Computed values

Ir3Fe (#139) / r2SCAN meta-GGA / states at Fermi level with spin-orbit coupling: 0.64 per eV per atom / cohesive energy with spin-orbit coupling: 6.04 eV/atom